Computed values

Task: estimate the PBEsol result for GaRhRuHf (space group F-43m, cubic) (+3% biaxial strain in the (001) plane).
Answer: volume 15.5 Å3/atom